Calculated properties

Task: estimate the DFT-r2SCAN result for an O atom (bonded to 4 In; 3.57 Å from the defect) at interstitial H (charge -1; as H on metal; nearest metals In at 1.9 Å, In at 2.0 Å, In at 2.9 Å, In at 3.0 Å and In at 3.2 Å) in non-crystalline In₂O₃ (remark: such values missed their lab check; a learned potential made the glass; usually not the lowest form at this charge).
Answer: C_Q(¹⁷O) 2.78 MHz and electric field gradient asymmetry parameter 0.22